First-principles data

Calculations on Mg on Si's site next to interstitial C in 4H-SiC in P63mc (4H polytype, charge +1, spin 1/2, on the quasi-cubic site of Si, about Cs symmetry, nucleus: Si with 4 C at 1.87 to 1.88 Å, 2.52 Å from the atom with the most spin, mean of 2 alike) with r2SCAN on HSE06 geometries (remark: the isotropic part lacks core polarization) yield a ²⁹Si isotropic hf coupling (A_xx + A_yy + A_zz)/3 of -44.8 MHz and an A_dip(²⁹Si) (A∥ = A_iso + 2A_dip) of -1.98 MHz.

Calculations on Au on Si's site next to Sb on Si's site in diamond cubic Si in Fd-3m (charge 0, spin 1, about C3v symmetry, nucleus: Si with 4 Si at 2.35 to 2.37 Å, 3.83 Å from the atom with the most spin, mean of 6 alike) with HSE06 (remark: the ground state is unsure; the isotropic part lacks core polarization) yield a ²⁹Si isotropic hf coupling (A_xx + A_yy + A_zz)/3 of -7.35 MHz and an A_dip(²⁹Si) (A∥ = A_iso + 2A_dip) of -2.05 MHz.